δ-TiH$_{2}$ | BLYP | density of states within about 0.2 eV of the Fermi level: 0.626 states/eV per atom | mean Fermi velocity: 1.819 10⁵ m/s
Be in P6$_{3}$/mmc | GGA-PBEsol | density of states within about 0.2 eV of the Fermi level: 0.058 states/eV per atom
Ta$_{4}$NbC$_{5}$ in I4/mmm | optB88-vdW | density of states within about 0.2 eV of the Fermi level: 0.331 states/eV per atom
TiIrO$_{3}$ in R3c | GGA-PBE | density of states within about 0.2 eV of the Fermi level: 0.631 states/eV per atom | spin polarisation near the Fermi level: 68.21 % | largest spin moment on one atom: 0.516 μB
BaTi$_{2}$HfO$_{6}$ in R32, at a pressure of 3 GPa | GGA-PBEsol | density of states within about 0.2 eV of the Fermi level: 0.428 states/eV per atom | spin polarisation near the Fermi level: 30.93 % | largest spin moment on one atom: 0.533 μB
In$_{2}$SbCl in R-3m | r2SCAN+rVV10 | density of states within about 0.2 eV of the Fermi level: 0.432 states/eV per atom
RuCoPdNi in Pmmm, on the lattice of FeCoPdNi | PBE+D2 | density of states within about 0.2 eV of the Fermi level: 1.413 states/eV per atom | mean Fermi velocity: 2.654 10⁵ m/s | spin polarisation near the Fermi level: -16.87 % | largest spin moment on one atom: 1.771 μB
Zr$_{6}$FeTe$_{2}$ in P-62m | rSCAN | density of states within about 0.2 eV of the Fermi level: 0.739 states/eV per atom
PbGeBiAs in R3m, +0.75% isotropic strain within the (10-10) plane | r²SCAN | density of states within about 0.2 eV of the Fermi level: 0.335 states/eV per atom | mean Fermi velocity: 10.30 10⁵ m/s
BaSn in Cmcm | TPSS | density of states within about 0.2 eV of the Fermi level: 0.416 states/eV per atom
K$_{2}$TaBiS$_{6}$ in P4/mmm | GGA-PBEsol | density of states within about 0.2 eV of the Fermi level: 0.499 states/eV per atom
NbTaC$_{2}$ in P4/mmm, at the lattice parameters of VTaC$_{2}$ | DFT-LDA | density of states within about 0.2 eV of the Fermi level: 0.296 states/eV per atom | mean Fermi velocity: 9.272 10⁵ m/s
NbPtSe$_{4}$ in P2/m | GFN1-xTB (tight binding) | density of states within about 0.2 eV of the Fermi level: 1.082 states/eV per atom | shear modulus (Hill average): 21.96 GPa | Young's modulus (Hill average): 59.37 GPa | Poisson's ratio (Hill average): 0.352
MgCdZn$_{2}$O$_{4}$ in P4mm, at the lattice parameters of MgCdSn$_{2}$O$_{4}$ | rev-vdW-DF2 | density of states within about 0.2 eV of the Fermi level: 0.105 states/eV per atom
CuSe in P4/nmm, ε$_{biax}$ = +2.4% in the (001) plane, all other strains zero | PBE+SOC | density of states within about 0.2 eV of the Fermi level: 0.738 states/eV per atom
WMoC$_{2}$ in Pmm2 | r²SCAN | density of states within about 0.2 eV of the Fermi level: 0.172 states/eV per atom | mean Fermi velocity: 5.065 10⁵ m/s